Task: estimate the PBEsol result for HfZrGe2O8 in I-4.
Answer: me* 0.83 mₑ

Q: What does HSE06 give for a cadmium dopant on an aluminum site in zincblende aluminum nitride (1 in 27)?
A: The calculated largest gap near EF is 3.575 eV, the calculated occupied-unoccupied gap is 0.000 eV, the total spin magnetic moment of the cell is 1 μ_B and the maximum atom-resolved spin moment is 0.147 μ_B.
In the lab, undoped AlN (zinc blende, F-43m) shows a band gap of 5.34 eV (indirect).